Compound & Space group & System & Theory & ²⁷Al quadrupolar coupling constant [MHz] & Spin density integrated over the atom's Voronoi cell [electrons] \\
\hline
wurtzite AlN & - & osmium incorporated on the aluminum sublattice, charge +2, spin 1/2, about Cs symmetry, nucleus: Al with 4 N at 1.86 to 1.95 Å, 3.24 Å from the atom with the most spin, mean of 2 alike & DD-PBE0 on HSE06 geometries & 7.05 & 0.004 \\
alpha-Al2O3 & R-3c & C on Al's site next to Ga on Al's site, charge +2, spin 1/2, about C1 symmetry, nucleus: Al with 6 O at 1.86 to 2.02 Å, 2.02 Å from the atom with the most spin & r2SCAN on HSE06 geometries & 3.94 & -0.005 \\